Fe7Ni3 [C2/m], (510) surface plane | r2SCAN meta-GGA | surface energy γ 2.29 J/m2